Simulation summary

1. Y3W2SbO12 (Pc): HISS calculated HISS band gap 3.30 eV, offset of the lowest direct gap above the band gap calculated with HISS 0.11 eV
2. Ge16HF31 (P1): HISS calculated HISS band gap 4.98 eV